Zr3RhO [Cmcm]
functional: DFT (r2SCAN)
ρ: 7.77 g/cm3
formation energy with respect to competing phases: -8 meV/atom
cohesive energy (E_coh): 6.62 eV/atom
density of states at the Fermi level: 0.46 per eV per atom

RhLiSe2 [R3m]
functional: DFT (PBEsol)
ρ: 5.72 g/cm3

V6SeS11 [Pm]
functional: r2SCAN+rVV10
ρ: 3.80 g/cm3
formation energy with respect to competing phases: 27 meV/atom
cohesive energy (E_coh): 4.71 eV/atom

RhNbO4 [Imma]
functional: DFT (r2SCAN)
ρ: 6.58 g/cm3
cohesive energy (E_coh): 5.92 eV/atom

TaTlS3 [Cmc21]
functional: DFT (r2SCAN)
ρ: 5.77 g/cm3
cohesive energy (E_coh): 4.70 eV/atom

CsSH [I4/m]
functional: DFT (r2SCAN)
ρ: 3.50 g/cm3
formation energy with respect to competing phases: -183 meV/atom
cohesive energy (E_coh): 2.93 eV/atom

Ca5Fe3O12 [P1]
functional: DFT (r2SCAN)
ρ: 4.07 g/cm3
formation energy with respect to competing phases: 33 meV/atom
cohesive energy (E_coh): 5.25 eV/atom
density of states at the Fermi level: 0.03 per eV per atom

chalcopyrite GaCuS2 [I-42d]
functional: r2SCAN+rVV10
ρ: 4.46 g/cm3
formation energy with respect to competing phases: -69 meV/atom
cohesive energy (E_coh): 4.03 eV/atom
experiment: density 4.35 g/cm³ (gallite, calculated from X-ray cell)

V16Ta5Sc3 [P-43m], treated as non-magnetic
functional: DFT (r2SCAN)
ρ: 8.27 g/cm3
cohesive energy (E_coh): 5.19 eV/atom
density of states at the Fermi level: 2.118 per eV per atom

Yb3As2 [R-3]
functional: DFT (r2SCAN)
ρ: 8.73 g/cm3
formation energy with respect to competing phases: 52 meV/atom
cohesive energy (E_coh): 3.72 eV/atom
density of states at the Fermi level: 1.16 per eV per atom

AlIr2LaSi [P4/nmm]
functional: DFT (PBE)
ρ: 10.47 g/cm3
formation energy with respect to competing phases: -34 meV/atom
cohesive energy (E_coh): 6.37 eV/atom
density of states at the Fermi level: 0.63 per eV per atom

TlBr [R3m]
functional: rev-vdW-DF2
ρ: 5.80 g/cm3
experiment: TlBr (cubic, Pm-3m): density 7.55 g/cm³

Cd2HgF6 [I4/mmm]
functional: DFT (r2SCAN)
ρ: 7.41 g/cm3
cohesive energy (E_coh): 3.07 eV/atom

Ba2ZnPb [Fm-3m]
functional: r2SCAN+rVV10
ρ: 6.25 g/cm3
formation energy with respect to competing phases: 92 meV/atom
cohesive energy (E_coh): 2.82 eV/atom
density of states at the Fermi level: 0.08 per eV per atom

Be2RuNi [Fm-3m]
functional: DFT (r2SCAN)
ρ: 7.63 g/cm3
cohesive energy (E_coh): 4.98 eV/atom
density of states at the Fermi level: 0.48 per eV per atom

RuCoF6 [P312]
functional: DFT (PBE)
ρ: 3.30 g/cm3
cohesive energy (E_coh): 4.02 eV/atom

NaEuTa2O6 [Fm-3m]
functional: DFT (r2SCAN)
ρ: 8.30 g/cm3
formation energy with respect to competing phases: 15 meV/atom
cohesive energy (E_coh): 6.64 eV/atom
density of states at the Fermi level: 0.19 per eV per atom

cubic Laves phase Be2Ta
functional: DFT (r2SCAN)
ρ: 9.59 g/cm3
formation energy with respect to competing phases: 31 meV/atom
cohesive energy (E_coh): 5.40 eV/atom
density of states at the Fermi level: 0.41 per eV per atom
experiment: density 9.79 g/cm³ (powder, pycnometry)

SrY2BeO5 [Ima2]
functional: DFT (r2SCAN)
ρ: 5.04 g/cm3
formation energy with respect to competing phases: 213 meV/atom
cohesive energy (E_coh): 6.39 eV/atom

Ga2Mg [P63/mmc]
functional: DFT (r2SCAN)
ρ: 4.94 g/cm3
formation energy with respect to competing phases: -6 meV/atom
cohesive energy (E_coh): 2.61 eV/atom
density of states at the Fermi level: 0.23 per eV per atom

TcLi3O5 [P-1]
functional: DFT (r2SCAN)
ρ: 3.89 g/cm3
formation energy with respect to competing phases: 36 meV/atom
cohesive energy (E_coh): 4.68 eV/atom

TaCs3Te4 [I-43m]
functional: DFT (r2SCAN)
ρ: 4.59 g/cm3
formation energy with respect to competing phases: -75 meV/atom

VZrF6 [R-3]
functional: r2SCAN+U
ρ: 3.15 g/cm3
formation energy with respect to competing phases: 2 meV/atom

Al5Tc2 [C2/m]
functional: DFT (r2SCAN)
ρ: 5.46 g/cm3
formation energy with respect to competing phases: 35 meV/atom
cohesive energy (E_coh): 4.84 eV/atom
density of states at the Fermi level: 0.22 per eV per atom